First-principles data

CoNiSi4 (C2/m), (1 0 0) surface, d_slab = 12.3 Å
functional: r2SCAN meta-GGA
D(E) averaged from about 0.2 eV below to about 0.2 eV above EF: 0.237 states/eV per atom

FeAl2B6 (C2/m), neutral B vacancy (site 2 of 3), 27-atom cell, from the pure elements
functional: DFT (PBEsol)
defect formation enthalpy ΔHf: 1.89 eV

Cs2PtC2 (P-3m1), (11-20) surface, d_slab = 11.2 Å
functional: r2SCAN meta-GGA
ionisation energy: 1.89 eV

Li3GaAl2O6 (C2/m), (100) surface, 8.7 Å film
functional: DFT-LDA
calculated VBM–CBM gap: 2.40 eV

Hf4TiN5 (I4/mmm), neutral N-site vacancy (next to 6 Hf), relative to the pure elements, supercell of 50 atoms
functional: SevenNet-l3i5 (machine-learned potential)
defect formation enthalpy ΔHf: 3.07 eV

SnGeSSe (Pmc21), sheet, 2 layers
functional: DFT (PBE)
remark: doubtful
electron affinity χ: 4.05 eV

Hf2CSn MAX phase, O atom occupying a C lattice site, 1 out of 8
functional: r2SCAN meta-GGA
D(E) averaged from about 0.4 eV below to about 0.4 eV above EF: 0.337 states/eV per atom

Cu6SnSi (Pmm2)
functional: PET-MAD-S 1.6 (machine-learned potential)
average volume per atom: 12.9 Å³/atom